r2SCAN+rVV10 predicts that orthorhombic Pca2_1 Hf0.5Zr0.5O2:Sr (3.12% of cation sites) with compensating vacancies on 1.56% and additional uncompensated vacancies on 1.56% of the O sites (zero stress, one Zr16Hf15SrO62 special quasirandom structure (SQS)) has a mean Born effective charge on Sr atoms of 2.63 e, a mean Born effective charge on Hf atoms of 5.27 e, a mean Born effective charge on Zr atoms of 5.16 e and a mean Born effective charge on O atoms of -2.65 e.